Formula	Case	Functional	Remark	Common logarithm of the reaction rate in s⁻¹ per open site under 1 Torr of reactant gas at 100 °C	Common logarithm of the reaction rate in s⁻¹ per open site under 1 Torr of reactant gas at 200 °C	Common logarithm of the reaction rate in s⁻¹ per open site under 1 Torr of reactant gas at 300 °C	Common logarithm of the reaction rate in s⁻¹ per open site under 1 Torr of reactant gas at 400 °C	log10 of the rate constant (s⁻¹) for reaction from the adsorbed state at 100 °C	log10 of the rate constant (s⁻¹) for reaction from the adsorbed state at 200 °C
α-cristobalite SiO2(101) with 4.9 single silanols per nm²	reaction O-SnI3* + H2O → O-SnI2(OH)* + HI (co-reactant's ligand exchange; following O-H* + SnI4 → O-SnI3* + HI; the grafted Sn is bonded to one O of the surface), 1.63 nm² cell	transition-state theory on r2SCAN+rVV10	this method missed its lab check on barriers; the products lie above the transition state; the saddle may be that of another motion	-2.8	-2.2	-1.7	-1.4	-2.2	0.7